Computed values

| crystal | symmetry | system | functional | remark | result |
|---|---|---|---|---|---|
| MoNiAs | P-62m | - | r2SCAN | - | average volume per atom 13.4 A^3/atom |
| MgAg3Ga3 | R-3, No. 148 | - | PBEsol | - | density of states N(E) averaged over approximately EF ± 0.4 eV 0.242 states/eV per atom; VRH shear modulus G 27.53 GPa; isotropic Young's modulus in the Voigt–Reuss–Hill (VRH) scheme 72.86 GPa; elastic stiffness constant C11 93.76 GPa; elastic stiffness constant C12 37.21 GPa; elastic stiffness constant C13 49.51 GPa |
| Sn2Si5CGe6 | P1 | neutral Si interstitial, 28-atom cell, from the pure elements | LDA | doubtful: it includes the strain energy of another functional's geometry | formation energy E_f 0.36 eV |
| PdPtCu2 | P4/mmm | - | r2SCAN | doubtful: the average over energy may be far from the value at the Fermi level itself, and can even change the other way | density of states N(E) averaged over approximately EF ± 0.4 eV 1.099 states/eV per atom |
| CoTcCl6 | P-31m, No. 162 | neutral Tc-on-Cl antisite (Tc_Cl), 24-atom cell | r2SCAN+rVV10 | doubtful | net spin magnetization integrated over the cell 8 Bohr magnetons |
| La8Rh3Co | R-3m, No. 166 | Sr-on-La substitution (Sr_La) (next to 3 Rh), 1 in 16 | r2SCAN | - | density of states N(E) averaged over approximately EF ± 0.4 eV 0.892 states/eV per atom |
| TiTe | P4/nmm | sheet, 1 layer | MS-B86bl | - | density of states N(E) averaged over approximately EF ± 0.2 eV 0.814 states/eV per atom |
| (010)-oriented Co2PtNi3 surface | Amm2, No. 38 | 7.7 Å film | PBEsol | - | work function φ 4.75 eV |
| ScHfSn | P4/nmm | (100) surface, 6.3 Å film | r2SCAN | - | mean nearest-neighbor separation 2.961 angstrom; z_max − z_min of the slab's atomic positions 4.304 angstrom; closest atom–atom distance 2.914 angstrom |
| Ti6AlSnC2 | Fm-3m, No. 225 | - | MACE-MPA-0 (machine-learned potential) | - | heat of formation -0.63 eV atom⁻¹ |
| (110)-oriented YAuAgIn surface | F-43m, No. 216 | 9.7 Å film | r2SCAN+rVV10 | - | density of states N(E) averaged over approximately EF ± 0.2 eV 0.506 states/eV per atom |
| Zr2Cu2Ga3 | P2_1/m, No. 11 | neutral Cu-on-Ga antisite (Cu_Ga) (3-fold site), 28-atom cell | HSE06 | - | density of states N(E) averaged over approximately EF ± 0.4 eV 0.392 states/eV per atom |
| Zr6NiSi5 | P-1, No. 2 | far pair | LDA | doubtful: it includes the strain energy of another functional's geometry | defect pairing energy (negative when pairing is favourable) 0.098 eV |
| Ti6CN2 | P4_2/mnm, No. 136 | As-on-N substitution (As_N), 1 in 8 | vdW-DF2 | - | density of states N(E) averaged over approximately EF ± 0.4 eV 0.613 states/eV per atom |
| (110)-oriented IrGe2 surface | Fm-3m, No. 225 | 16.7 Å film | PBEsol | - | calculated band gap 0.00 eV |
| LuBiO4 | P2_1/c, No. 14 | - | SevenNet-0 (machine-learned potential) | - | lowest zone-center optical phonon frequency (negative if imaginary) 48.30 cm⁻¹ |
| (110)-oriented HfIrSn surface | F-43m, No. 216 | 8.9 Å film | r2SCAN | - | work function φ 4.09 eV |
| BaMnP2S8 | P-3 | - | r2SCAN | - | electron effective mass m* 1.75 mₑ |
| Fe7Co | P-6m2 | (11-20) surface, 6.1 Å film | r2SCAN | doubtful: this method may have relaxed the cell to another structure than the given one | density of states N(E) averaged over approximately EF ± 0.2 eV 0.561 states/eV per atom; DOS spin polarization near EF -49.73 %; largest atomic spin magnetic moment 3.211 Bohr magnetons |
| MnFeAlB2 | C2/m, No. 12 | - | optB88-vdW | doubtful: it includes the strain energy of another functional's geometry | energy relative to the composition-weighted average of Mn2AlB2 and Fe2AlB2 in their Cmmm forms 11.55 meV/atom |
| PbMn2Br6 | C2/m, No. 12 | nanosheet, 2 layers | TASK | - | largest atomic spin magnetic moment 4.629 Bohr magnetons |
| Ba4Sn3Ge9 | Cm, No. 8 | - | HSE12s | - | calculated band gap 0.00 eV |
| Gd2AgZn | P4/mmm, No. 123 | - | r2SCAN | - | net magnetic moment μ 3.76 Bohr magnetons per atom |
| HfZrMoN3 | P6_3mc, No. 186 | W-on-Mo substitution (W_Mo), 1 in 8 | HSE06 | - | density of states N(E) averaged over approximately EF ± 0.4 eV 0.358 states/eV per atom |
| Zn4S3Te | I-42m, No. 121 | - | Stillinger-Weber (force field) | - | elastic stiffness constant C44 41.57 GPa; highest zone-center phonon frequency of the computed cell 446.1 cm⁻¹; ν (Hill average) 0.320; speed of sound (longitudinal, polycrystalline) 5.359 km s⁻¹; aggregate shear-wave velocity VS 2.758 km s⁻¹; Debye temperature from elastic constants 327.6 K |
| Ti3CuAl8 | Imm2, No. 44 | neutral Ti vacancy (V_Ti) (site 2 of 3), 24-atom cell | r2SCAN | - | density of states N(E) averaged over approximately EF ± 0.4 eV 0.465 states/eV per atom |
| RbCrVCl6 | P312, No. 149 | - | MACE-MPA-0 (machine-learned potential) | without LO-TO splitting | highest optical phonon frequency at Γ 288 cm⁻¹ |
| Ti2Al | P63/mmc | - | HSE06 | - | density of states N(E) averaged over approximately EF ± 0.2 eV 0.750 states/eV per atom |
| KRbTiBrCl5 | Imm2, No. 44 | - | PET-OMat-S (machine-learned potential) | - | average volume per atom 30.0 A^3/atom |
| Fe5Ni3 | R3m, No. 160 | Mo-on-Fe substitution (Mo_Fe) (site 2 of 5), 5% Mo | PBEsol | - | density of states N(E) averaged over approximately EF ± 0.4 eV 1.345 states/eV per atom; DOS spin polarization near EF -16.34 %; net spin magnetization integrated over the cell 48.38 Bohr magnetons; largest atomic spin magnetic moment 2.413 Bohr magnetons |
| Sc8TiC6 | P1, No. 1 | middle pair | HSE06 | doubtful: it includes the strain energy of another functional's geometry | defect pairing energy (negative when pairing is favourable) -0.103 eV |
| MgY2Pd3Al4 | P-4m2, No. 115 | neutral Y vacancy (V_Y), 40-atom cell, from the pure elements | r2SCAN | - | formation energy E_f 3.78 eV |